Calculated properties

cubic ordered Mg<sub>0.25</sub>Zn<sub>0.75</sub>O (#221) / r2SCAN+rVV10 (remark: doubtful: it includes the strain energy of another functional's geometry) / enthalpy of formation: -1.99 eV/atom